Calculated properties

crystal; symmetry; case; theory; remark; result
FeCoPt2; Pmmm; -; PBEsol; without LO-TO splitting; highest Γ-point phonon frequency 238 cm⁻¹
Sr2Mn2SnO8; C2/m; (110) surface, 10.4 Å film; PBEsol; -; IP 4.1 eV